First-principles data

| Compound | Space group | Method | Computed band gap [eV] |
|---|---|---|---|
| SrGa2As2 | P2/m | DD-RSH-CAM with spin-orbit coupling | 0.91 |
| GaSiO3 | P-31m | HSE06 | 5.44 |
| BaCaCl4 | I41/a | HSE06 | 6.80 |
| Ga2GeS | I-42d | HSE06 | 1.65 |